HSE06 ΔSCF on r2SCAN+rVV10 geometries gives a C atom (in C8H23OSb2Si2; bonded to 3 H and Si; one of 6 alike) of the adsorbed product of the step O-Sb(OEt)2* + Sb(SiMe3)3 → O-Sb(OEt)(Sb(SiMe3)2)* + SiMe3(OEt) (earlier: Sb(OEt)3 binds at O-H and loses OEt as EtOH) on (101) face of alpha-cristobalite SiO<sub>2</sub> carrying 4.9 hydroxyls per square nanometre as single silanols (coverage 0.61 per nm²) (remark: not checked against measurements; the product may have lower forms; less sure, as electrons probably drifted into a level that the hole pulls down) a core-level C 1s binding-energy shift (relative to C bonded to 3 H and Si in gaseous Sb(SiMe3)3) of 0.32 eV.
PBEsol ΔSCF on r2SCAN+rVV10 geometries gives a C atom (bonded to 2 F and C; C-F 1.30 Å, C-C 1.34 Å) of intact adsorbed hexafluorobutadiene on a-Al<sub>2</sub>O<sub>3</sub> with F coverage of 7.2 nm⁻² (coverage 0.90 per nm²) (remark: not checked against measurements; one small patch, and a learned potential made the glass; the surface is metastable, as it has a lower form) a core-level C 1s binding-energy shift (relative to C bonded to 2 F and C in gaseous C4F6) of 0.27 eV.
HSE06 ΔSCF on r2SCAN+rVV10 geometries gives a C atom (bonded to 2 H and 2 C; one of 2 alike) of intact adsorbed BuSH on fluorinated monoclinic HfO2(-111), with 18.3 F per nm² (coverage 0.76 per nm²) (remark: not checked against measurements; the surface is metastable, as it has a lower form; a bond of the surface opens) a core-level C 1s binding-energy shift (relative to C bonded to 2 H and 2 C in gaseous BuSH, the lower in binding energy of 2 such) of -0.01 eV.